Relaxed structures from a DFT study of Ni on Al's site at the threading screw (c-type) dislocation in AlN (P63mc)

They can include metastable forms and reference structures, such as a clean host or a free molecule. Learned potentials proposed many of the starting structures, and made any amorphous part.

The defect in the dipole's cell (Al335N336Ni, charge +1, net moment 2 μB), relaxed in r2SCAN:
672
Lattice="17.0646 -18.8737 2.4891 20.2065 18.8737 -2.4891 0 0 9.9566" pbc="T T T"
N 26.643 11.676 -1.41
N 17.358 11.701 -1.33
N 15.797 14.39 -1.318
N 20.451 11.699 -1.202
N 23.55 11.691 -1.231
N 18.89 14.418 -1.089
Al 14.229 9.898 -1.033
N 21.999 14.404 -1.04
Al 26.671 9.874 -0.867
Al 15.802 7.229 -0.832
Al 17.345 9.899 -0.772
Al 15.777 12.576 -0.838
N 20.438 17.11 -0.777
Al 18.899 7.196 -0.654
Al 25.118 7.181 -0.747
Al 20.452 9.889 -0.655
Al 23.562 9.883 -0.689
Al 25.119 12.575 -0.669
Al 17.349 4.507 -0.566
Al 22.009 7.188 -0.625
Al 18.893 12.59 -0.62
Al 22.007 12.583 -0.569
Al 20.455 4.497 -0.477
Al 23.572 4.486 -0.53
Al 17.322 15.279 -0.497
Al 20.449 15.277 -0.377
N 34.347 1.806 -0.195
N 4.912 4.512 -0.103
Al 1.799 0.885 0.107
Al 4.897 0.885 0.098
N 7.98 4.622 0.094
Al 14.12 -0.924 0.195
Al 26.583 -0.929 0.21
Al 35.954 0.88 0.173
N 9.334 2.079 0.171
Al 7.94 0.932 0.251
N 31.09 1.74 0.278
N 32.811 4.476 0.261
Al 32.795 0.909 0.375
N 9.6 7.22 0.393
Al 15.769 -3.582 0.49
Al 25.076 -3.593 0.493
Al 29.552 -1.211 0.499
Al 6.455 3.601 0.482
N 11.159 9.914 0.53
N 11.066 -4.507 0.605
N 11.16 4.513 0.581
N 29.766 -4.512 0.659
Al 11.065 1.502 0.669
N 29.714 4.492 0.721
Al 12.666 -3.531 0.825
Al 7.981 6.358 0.802
N 12.711 7.216 0.75
Al 26.613 -6.316 0.866
Al 28.099 -3.699 0.898
Al 9.45 3.778 0.878
N 28.188 7.183 0.892
N 14.258 9.915 0.869
N 31.322 -1.834 1.009
N 12.875 1.966 1.033
Al 31.303 3.543 0.994
N 26.634 9.871 1.033
N 7.977 -4.49 1.062
N 26.62 4.489 1.124
N 14.284 4.56 1.089
N 15.818 7.22 1.069
N 17.36 9.911 1.129
N 15.806 12.62 1.062
Al 11.131 -6.29 1.186
N 9.56 -1.738 1.228
N 28.188 1.775 1.209
Al 11.119 6.312 1.158
N 18.903 7.188 1.247
N 25.085 7.183 1.151
N 20.451 9.897 1.246
N 23.543 9.893 1.212
N 25.091 12.593 1.234
Al 9.572 -8.999 1.332
Al 29.731 -6.293 1.259
N 17.349 4.477 1.335
Al 29.776 6.283 1.308
N 21.997 7.182 1.276
Al 12.673 9.008 1.306
N 18.905 12.611 1.28
N 21.998 12.602 1.332
N 4.898 -4.478 1.354
N 20.448 4.473 1.426
N 23.549 4.469 1.372
N 17.36 15.318 1.4
Al 9.565 -3.621 1.517
N 6.426 -1.776 1.534
Al 28.221 8.977 1.477
Al 14.222 11.7 1.462
N 20.452 15.306 1.522
Al 8.017 -6.305 1.559
Al 31.266 -3.598 1.554
N 15.774 1.75 1.571
N 25.109 1.76 1.562
Al 28.198 3.627 1.578
Al 12.706 3.686 1.551
Al 14.237 6.35 1.566
Al 26.66 6.296 1.645
Al 15.786 9.013 1.614
N 3.345 -1.77 1.68
N 34.359 -1.737 1.657
N 18.889 1.768 1.658
N 22.003 1.766 1.663
Al 25.105 8.979 1.722
Al 26.653 11.647 1.672
Al 17.339 11.693 1.747
Al 15.783 14.379 1.744
Al 17.335 6.299 1.805
Al 18.892 8.991 1.796
Al 22.001 8.986 1.833
Al 23.556 11.68 1.847
Al 6.468 -3.611 1.922
Al 29.691 1.005 1.879
Al 15.775 3.609 1.906
Al 20.446 6.292 1.905
Al 23.555 6.288 1.856
Al 20.448 11.685 1.874
N 17.308 -0.931 1.982
N 20.434 -0.924 1.965
N 23.549 -0.93 1.988
N 1.792 0.925 2.009
N 4.898 0.932 2.004
Al 25.112 3.6 1.95
Al 18.896 14.379 1.989
Al 22.006 14.376 2.037
Al 3.357 -3.602 2.085
N 14.098 -0.976 2.114
N 26.634 -0.946 2.087
N 7.945 0.944 2.116
N 35.942 0.933 2.068
Al 18.887 3.601 2.064
Al 22 3.597 2.077
N 18.875 -3.612 2.249
Al 7.881 -0.884 2.227
N 29.605 -0.792 2.244
Al 10.669 -0.713 2.205
Al 14.141 0.947 2.18
Al 26.637 0.904 2.211
N 18.861 -14.377 2.348
N 21.994 -3.61 2.257
Al 4.893 -0.91 2.345
Al 32.775 -0.915 2.311
Al 17.321 0.91 2.326
Al 23.554 0.911 2.335
N 32.773 0.974 2.272
Al 20.46 17.069 2.297
N 20.431 -6.294 2.43
N 15.753 -3.62 2.385
N 25.112 -3.612 2.395
Al 1.798 -0.909 2.392
Al 35.951 -0.906 2.399
Al 20.44 0.91 2.353
N 10.975 1.004 2.432
N 6.473 3.626 2.389
N 15.735 -14.383 2.46
N 17.309 -11.693 2.53
N 20.424 -11.677 2.489
N 18.871 -8.991 2.521
N 21.982 -8.972 2.547
N 17.317 -6.303 2.49
N 23.551 -6.293 2.519
N 23.524 -11.636 2.601
N 15.76 -9.011 2.641
N 14.188 -11.696 2.717
N 25.106 -8.975 2.722
N 14.207 -6.344 2.695
N 12.637 -3.684 2.73
Al 15.744 -1.769 2.721
Al 18.874 -1.781 2.652
Al 21.987 -1.78 2.659
Al 3.353 1.784 2.687
N 9.554 3.704 2.738
N 8.027 6.336 2.702
N 26.665 -6.287 2.766
N 28.215 -3.597 2.77
Al 25.088 -1.774 2.75
Al 6.435 1.789 2.778
Al 34.407 1.772 2.849
Al 17.316 -15.295 2.902
Al 20.421 -15.292 2.866
N 12.64 -9.001 2.9
Al 20.432 -4.475 2.899
N 31.3 3.657 2.891
Al 18.876 -12.596 3.045
N 11.077 -11.691 3.026
Al 17.329 -4.481 2.961
Al 23.538 -4.475 2.976
Al 28.208 -1.738 2.99
Al 9.493 1.857 3.045
Al 4.909 4.491 2.972
Al 14.21 -15.295 3.096
Al 21.972 -12.58 3.081
Al 20.428 -9.883 3.107
Al 18.881 -7.184 3.067
Al 21.979 -7.171 3.086
N 11.084 -6.308 3.087
N 11.161 6.289 3.059
Al 15.772 -12.599 3.159
Al 17.332 -9.9 3.153
Al 23.519 -9.858 3.214
N 9.534 -8.998 3.23
Al 15.788 -7.21 3.197
N 29.784 -6.243 3.159
Al 14.243 -4.541 3.176
Al 26.629 -4.475 3.239
Al 7.978 4.531 3.224
N 29.74 6.288 3.207
N 12.71 8.987 3.207
Al 14.226 -9.901 3.341
Al 25.082 -7.175 3.257
Al 12.726 -1.96 3.314
Al 32.897 4.523 3.324
Al 12.665 -12.6 3.416
N 9.424 -3.727 3.386
N 12.674 3.532 3.45
N 28.193 8.979 3.378
N 14.265 11.688 3.36
Al 26.636 -9.863 3.462
Al 12.679 -7.207 3.485
N 7.957 -6.334 3.46
N 31.345 -3.461 3.488
Al 31.403 1.939 3.5
N 28.107 3.689 3.464
N 14.251 6.282 3.461
N 26.619 6.31 3.547
Al 9.567 7.203 3.463
N 15.808 8.988 3.513
Al 11.122 -9.901 3.641
Al 28.189 -7.166 3.567
N 25.084 8.985 3.623
Al 11.123 9.899 3.608
N 17.363 11.689 3.645
N 26.635 11.665 3.574
N 15.825 14.384 3.64
Al 11.101 -4.517 3.67
Al 29.731 -4.452 3.722
N 29.675 1.281 3.709
Al 11.077 4.505 3.679
N 17.35 6.275 3.705
N 18.904 8.982 3.696
N 21.997 8.984 3.735
N 23.548 11.696 3.748
Al 9.567 -7.213 3.846
N 6.428 -3.578 3.833
N 10.963 -1.372 3.799
N 15.79 3.567 3.797
Al 29.762 4.506 3.793
N 20.447 6.275 3.806
N 23.539 6.274 3.758
Al 12.664 7.199 3.839
N 20.453 11.695 3.776
N 25.082 3.574 3.856
Al 14.225 9.892 3.948
N 18.907 14.404 3.89
N 22.007 14.405 3.939
N 3.339 -3.573 3.985
N 18.891 3.575 3.963
N 21.99 3.572 3.977
Al 28.219 7.194 3.966
N 7.902 -0.867 4.074
N 14.133 0.869 4.094
N 26.609 0.88 4.092
Al 14.202 4.494 4.142
Al 15.778 7.197 4.146
Al 26.663 9.871 4.116
Al 15.789 12.569 4.137
Al 7.968 -4.597 4.178
Al 9.287 -2.055 4.207
N 4.88 -0.876 4.244
N 32.874 -0.84 4.219
N 17.317 0.878 4.219
N 23.544 0.879 4.235
Al 28.069 1.995 4.243
Al 26.631 4.559 4.233
Al 25.098 7.204 4.235
Al 17.34 9.886 4.206
N 20.466 17.109 4.2
N 1.797 -0.876 4.291
N 35.975 -0.867 4.292
N 20.439 0.881 4.253
Al 12.472 1.772 4.253
Al 18.888 7.19 4.323
Al 20.448 9.887 4.324
Al 23.555 9.891 4.291
Al 25.118 12.579 4.31
Al 4.902 -4.505 4.432
Al 17.319 4.496 4.41
Al 21.998 7.191 4.354
Al 18.897 12.581 4.361
Al 22.007 12.584 4.411
Al 31.433 -1.881 4.523
Al 20.439 4.496 4.502
Al 23.548 4.498 4.45
Al 17.349 15.267 4.479
N 15.81 -1.825 4.617
N 18.9 -1.81 4.551
N 22.016 -1.807 4.559
N 3.375 1.812 4.588
Al 15.715 1.805 4.59
Al 20.459 15.275 4.601
Al 6.433 -1.808 4.671
N 25.154 -1.801 4.65
Al 34.427 -1.806 4.702
N 6.514 1.813 4.68
Al 18.872 1.807 4.727
Al 21.993 1.807 4.742
Al 25.1 1.812 4.658
N 34.432 1.825 4.747
N 17.309 -15.263 4.802
N 20.425 -15.26 4.767
N 20.449 -4.495 4.801
Al 3.351 -1.808 4.765
N 18.876 -12.578 4.945
N 17.335 -4.509 4.861
N 23.575 -4.49 4.879
N 28.308 -1.815 4.895
N 9.693 1.863 4.902
N 4.936 4.503 4.875
N 14.193 -15.261 4.99
N 21.988 -12.564 4.983
N 20.438 -9.88 5.009
N 18.887 -7.194 4.968
N 22.001 -7.18 4.988
Al 20.451 -0.883 5.042
N 15.759 -12.581 5.06
N 17.328 -9.9 5.053
N 23.549 -9.864 5.114
N 15.787 -7.234 5.096
N 14.268 -4.619 5.072
N 26.697 -4.497 5.133
N 12.916 -2.077 5.147
Al 17.353 -0.882 5.053
Al 23.563 -0.877 5.065
Al 26.698 -0.857 5.139
Al 1.822 0.886 5.087
Al 4.935 0.883 5.087
Al 36.001 0.886 5.147
N 8.056 4.523 5.115
Al 17.314 -17.091 5.207
N 14.207 -9.892 5.241
N 25.12 -7.185 5.156
Al 14.31 -0.929 5.221
Al 8.127 0.926 5.182
N 32.864 4.543 5.227
N 12.65 -12.562 5.312
Al 18.892 -3.578 5.328
Al 21.997 -3.575 5.335
N 31.469 1.944 5.343
Al 18.876 -14.393 5.426
N 26.672 -9.875 5.36
N 12.649 -7.213 5.388
Al 32.967 0.918 5.387
N 9.611 7.206 5.361
Al 15.775 -14.395 5.537
N 11.091 -9.899 5.542
N 28.237 -7.184 5.464
Al 20.437 -6.274 5.508
Al 15.794 -3.597 5.451
Al 25.104 -3.568 5.48
Al 6.479 3.585 5.476
N 11.157 9.898 5.506
Al 17.332 -11.697 5.607
Al 20.428 -11.684 5.567
Al 18.884 -8.985 5.598
Al 21.979 -8.969 5.627
Al 17.34 -6.289 5.564
Al 23.541 -6.271 5.598
N 11.089 -4.507 5.57
N 29.825 -4.486 5.614
Al 11.187 -1.498 5.649
N 11.18 4.509 5.572
Al 23.516 -11.661 5.688
Al 15.794 -9.009 5.722
N 9.538 -7.207 5.747
Al 29.852 1.058 5.735
N 29.749 4.498 5.693
N 12.707 7.202 5.736
Al 14.233 -11.684 5.794
Al 25.084 -8.974 5.8
Al 14.268 -6.352 5.788
Al 26.64 -6.279 5.84
Al 28.194 -3.57 5.829
Al 9.581 3.535 5.799
Al 8.02 6.302 5.773
N 14.259 9.902 5.847
Al 12.801 -3.773 5.859
N 28.193 7.192 5.867
Al 12.678 -9 5.978
N 9.376 -1.961 6.02
Ni 29.653 -1.274 6.048
Al 31.386 3.662 6.026
N 14.272 4.493 6.025
N 15.812 7.199 6.042
N 26.646 9.892 6.016
N 15.818 12.595 6.037
Al 11.124 -11.686 6.109
N 7.965 -4.554 6.083
N 28.192 1.847 6.104
N 26.65 4.497 6.136
Al 11.116 6.292 6.149
N 25.094 7.189 6.136
N 17.361 9.898 6.106
Al 11.13 -6.306 6.152
Al 29.736 -6.278 6.23
N 12.688 1.743 6.191
N 18.905 7.186 6.225
N 20.454 9.896 6.225
N 23.548 9.897 6.192
N 25.103 12.604 6.21
Al 9.574 -8.998 6.308
N 4.899 -4.472 6.333
N 17.35 4.481 6.313
Al 29.781 6.291 6.277
N 22.002 7.182 6.256
Al 12.673 8.996 6.285
N 18.908 12.606 6.261
N 22.004 12.603 6.311
N 31.442 -1.807 6.387
N 20.454 4.473 6.404
N 23.559 4.466 6.351
Al 14.225 11.686 6.434
N 17.356 15.309 6.38
Al 9.544 -3.68 6.541
N 15.823 1.778 6.495
Al 12.684 3.624 6.481
Al 14.232 6.306 6.521
Al 28.228 8.986 6.456
N 20.457 15.304 6.5
Al 8.011 -6.344 6.561
Al 31.302 -3.665 6.615
N 34.457 -1.763 6.598
N 6.478 -1.746 6.568
N 25.15 1.743 6.561
N 18.906 1.772 6.629
N 22.019 1.766 6.644
Al 28.243 3.618 6.589
Al 26.671 6.304 6.636
Al 15.784 8.998 6.587
N 3.365 -1.765 6.666
Al 25.114 8.989 6.702
Al 17.343 11.68 6.725
Al 26.676 11.68 6.65
Al 15.791 14.347 6.742
Al 17.337 6.299 6.783
Al 23.562 6.287 6.835
Al 18.896 8.989 6.774
Al 22.006 8.987 6.812
Al 23.566 11.686 6.825
Al 6.476 -3.605 6.902
N 20.457 -0.924 6.943
Al 15.782 3.613 6.883
Al 25.129 3.593 6.929
Al 20.45 6.292 6.884
Al 20.453 11.685 6.853
N 26.745 -0.964 7.046
N 17.352 -0.929 6.959
N 23.578 -0.931 6.962
N 1.815 0.927 6.988
N 4.941 0.933 6.983
Al 18.894 3.603 7.039
Al 18.897 14.378 6.965
Al 22.014 14.378 7.015
N 17.323 -17.061 7.107
Al 3.364 -3.599 7.068
N 14.306 -0.939 7.085
N 35.971 0.93 7.051
N 8.15 0.979 7.103
Al 22.009 3.597 7.057
N 18.889 -3.612 7.229
N 22.005 -3.611 7.235
Al 8.113 -0.943 7.171
Al 11.579 0.724 7.174
Al 14.368 0.888 7.193
Al 26.751 0.925 7.187
N 18.876 -14.376 7.327
Al 4.933 -0.907 7.327
Al 32.966 -0.899 7.286
Al 17.36 0.912 7.299
Al 20.457 0.911 7.33
Al 23.579 0.91 7.315
N 32.899 0.93 7.255
Al 20.467 17.066 7.279
N 15.757 -14.372 7.438
N 20.438 -6.297 7.409
N 15.776 -3.623 7.358
N 25.125 -3.611 7.375
N 11.28 -0.992 7.406
Al 1.82 -0.908 7.373
Al 35.994 -0.91 7.388
N 6.493 3.623 7.372
N 17.319 -11.689 7.508
N 20.435 -11.681 7.468
N 18.878 -8.993 7.5
N 21.991 -8.982 7.526
N 17.326 -6.307 7.466
N 23.556 -6.294 7.497
N 23.548 -11.667 7.585
N 15.767 -9.004 7.623
Al 18.899 -1.781 7.634
Al 22.005 -1.78 7.636
N 14.205 -11.673 7.696
N 25.11 -8.984 7.698
N 14.223 -6.331 7.689
N 26.668 -6.299 7.733
N 12.695 -3.698 7.718
N 28.248 -3.614 7.717
Al 15.816 -1.786 7.742
Al 25.122 -1.766 7.709
Al 3.377 1.785 7.662
Al 6.505 1.772 7.713
N 9.61 3.687 7.705
N 8.039 6.345 7.665
Al 20.438 -15.292 7.844
Al 17.332 -15.291 7.882
N 12.645 -8.991 7.879
Al 17.341 -4.487 7.936
Al 20.441 -4.478 7.878
Al 34.436 1.776 7.86
N 31.286 3.545 7.91
Al 18.884 -12.595 8.024
N 11.09 -11.677 8.011
Al 18.887 -7.186 8.046
Al 23.545 -4.474 7.955
Al 12.756 -1.851 8.019
N 29.74 0.667 7.958
Al 4.919 4.483 7.953
Al 14.233 -15.281 8.066
Al 15.781 -12.591 8.137
Al 21.984 -12.589 8.063
Al 17.337 -9.898 8.133
Al 20.433 -9.887 8.086
Al 21.985 -7.176 8.065
N 11.088 -6.282 8.053
N 29.774 -6.277 8.131
Al 28.178 -1.797 8.121
N 11.164 6.309 8.05
Al 23.53 -9.877 8.191
N 9.54 -8.98 8.21
Al 15.798 -7.206 8.184
Al 25.084 -7.183 8.231
Al 14.271 -4.525 8.203
Al 26.64 -4.488 8.195
Al 8.005 4.543 8.153
N 29.741 6.251 8.179
N 12.713 8.997 8.184
Al 14.232 -9.888 8.323
Al 31.291 1.704 8.274
Al 9.522 1.963 8.293
Al 32.882 4.462 8.325
N 14.262 11.69 8.334
Al 12.689 -12.57 8.402
Al 26.636 -9.88 8.438
N 9.575 -3.525 8.44
N 12.825 3.731 8.352
N 14.292 6.337 8.422
Al 9.568 7.206 8.447
N 28.196 8.966 8.356
Al 12.682 -7.196 8.459
Al 28.182 -7.186 8.545
N 7.997 -6.277 8.457
N 31.342 -3.633 8.484
N 28.208 3.5 8.491
N 26.65 6.257 8.532
N 15.818 9.007 8.488
Al 11.125 -9.889 8.622
N 29.807 -0.754 8.588
Al 11.147 4.518 8.638
N 25.096 8.973 8.601
Al 11.122 9.895 8.586
Al 11.173 -4.499 8.667
Al 29.713 -4.51 8.725
N 17.363 6.285 8.686
N 23.551 6.264 8.735
N 18.908 8.988 8.676
N 22.002 8.982 8.713
Al 9.584 -7.194 8.837
N 6.457 -3.563 8.793
N 11.285 1.381 8.772
N 25.105 3.546 8.824
N 15.822 3.581 8.793
Al 29.786 4.47 8.788
N 20.456 6.276 8.784
Al 12.681 7.214 8.806
N 18.911 3.575 8.939
Al 28.229 7.177 8.95
N 3.355 -3.572 8.966
Al 31.419 -1.858 9.05
N 14.345 0.872 9.04
N 22.006 3.57 8.956
Al 8.047 -4.489 9.136
N 8.117 -0.864 9.087
N 26.708 0.817 9.097
Al 14.283 4.599 9.14
Al 9.778 -1.769 9.249
N 4.932 -0.875 9.221
N 32.937 -0.863 9.162
N 17.371 0.878 9.199
N 20.461 0.88 9.23
N 23.572 0.871 9.212
Al 28.347 1.731 9.24
Al 12.962 2.06 9.176
Al 26.683 4.474 9.193
N 1.81 -0.879 9.272
N 35.976 -0.879 9.287
Al 4.93 -4.494 9.408
N 18.872 -1.809 9.535
N 21.989 -1.811 9.535
Al 6.536 -1.802 9.587
N 15.732 -1.81 9.645
N 25.078 -1.83 9.607
N 3.345 1.812 9.561
N 6.437 1.829 9.61
Al 15.819 1.811 9.631
Al 25.16 1.788 9.616
N 20.435 -15.26 9.744
Al 3.381 -1.806 9.735
Al 34.42 -1.813 9.712
Al 18.907 1.809 9.713
Al 22.018 1.804 9.717
N 17.316 -15.262 9.782
N 17.308 -4.502 9.84
N 20.432 -4.497 9.779
N 18.875 -12.577 9.924
N 18.874 -7.192 9.948
N 23.549 -4.504 9.856
N 12.549 -1.859 9.878
N 14.2 -15.271 9.966
N 15.757 -12.582 10.038
N 21.991 -12.57 9.963
N 17.319 -9.893 10.033
N 20.433 -9.881 9.987
N 21.99 -7.185 9.965
N 28.032 -2.052 9.969
Al 17.315 -0.88 10.043
Al 20.431 -0.884 10.021
Al 23.529 -0.884 10.042
N 23.543 -9.87 10.089
N 15.761 -7.209 10.082
N 25.1 -7.208 10.132
N 26.637 -4.574 10.093
N 14.188 -4.521 10.095
Al 17.33 -17.09 10.188
N 14.198 -9.899 10.223
N 12.64 -12.605 10.303
N 26.668 -9.877 10.34
Al 18.875 -3.578 10.306
Al 21.981 -3.578 10.313
Al 18.881 -14.393 10.403
N 12.634 -7.208 10.358
N 28.225 -7.196 10.447
Al 15.774 -14.395 10.514
Al 20.428 -11.686 10.545
N 11.089 -9.907 10.521
Al 17.327 -6.283 10.547
Al 20.428 -6.275 10.486
Al 17.328 -11.694 10.586
Al 18.878 -8.984 10.577
Al 21.975 -8.973 10.603
Al 23.529 -6.28 10.574
Al 23.52 -11.665 10.657
Al 15.779 -8.997 10.701
N 9.54 -7.203 10.734
Al 14.223 -11.699 10.775
Al 25.076 -8.985 10.777
Al 14.226 -6.3 10.76
Al 12.673 -8.996 10.957
Al 11.12 -11.701 11.085
N 17.289 -17.066 12.088
